Simulation summary

formula; space group; case; theory; remark; result
ordered Sn0.5Ge0.25Si0.25; P63mc; neutral germanium-on-silicon antisite defect (Ge_Si), 32-atom cell; HSE12s; -; DOS within ~0.4 eV of E_F 0.151 states/eV per atom
TaPd; P4/nmm; -; LAK; -; DOS within ~0.4 eV of E_F 0.511 states/eV per atom
TiMoAl6; P4/mmm; neutral Ti vacancy, 32-atom cell; r²SCAN; -; DOS within ~0.4 eV of E_F 0.340 states/eV per atom
Hf2ZrIrAu2Al3; Amm2; -; MS1; -; DOS within ~0.4 eV of E_F 0.520 states/eV per atom
Y3IrRhPtZn3; P3; neutral rhodium interstitial (Rh_i), 27-atom cell; r²SCAN; -; DOS within ~0.4 eV of E_F 0.483 states/eV per atom
Co7Cu3; P3m1; -; HISS; doubtful: the cell isn't fully relaxed; "DOS within ~0.4 eV of E_F 0.321 states/eV per atom; spin polarization ratio near the Fermi energy -31.86 %; largest single-site spin moment (m_max) 2.176 Bohr magnetons"
CaRhAl5; P4/mmm; -; HSEsol; -; DOS within ~0.4 eV of E_F 0.296 states/eV per atom
VTe5; -; bromine substitutional on tellurium (Br_Te) (6-fold site) in a sheet, 1 in 30; r²SCAN; -; "DOS within ~0.4 eV of E_F 0.343 states/eV per atom; spin polarization ratio near the Fermi energy 54.84 %; total spin moment per cell 6.698 Bohr magnetons; largest single-site spin moment (m_max) 1.733 Bohr magnetons"
TiAl2; I4/mmm; lead substitutional on aluminum (Pb_Al), 1 in 18; WC; -; DOS within ~0.4 eV of E_F 0.627 states/eV per atom
MoP; P3m1; -; LDA; -; DOS within ~0.4 eV of E_F 0.418 states/eV per atom
AuInSn; Cm; neutral tin interstitial (Sn_i), 36-atom cell; WC; -; DOS within ~0.4 eV of E_F 0.368 states/eV per atom
In6GaTe6Se; Cm; neutral gallium-on-tellurium antisite defect (Ga_Te) (site 1 of 6), 42-atom cell; r²SCAN; -; DOS within ~0.4 eV of E_F 0.333 states/eV per atom